interstitial B at the coincidence heterointerface joining Al-terminated θ-phase CuAl2(001) to Ta-terminated WC-structured TaN(0001), one solute atom per 1.08 nm², matched at 3:15 surface cells, rotated by 15°, TaN strained by 0.1% and -3.7%
functional: r2SCAN
remark: not checked against measurements; an idealized interface, with no sites tried inside the TaN; the fracture surfaces are metastable; may depend strongly on the coverage; the host has moments that may be an artifact; the conductor would break within itself first
interstitial-solute segregation energy to the TaN fracture surface from bulk CuAl2 (negative for favorable segregation): -0.96 eV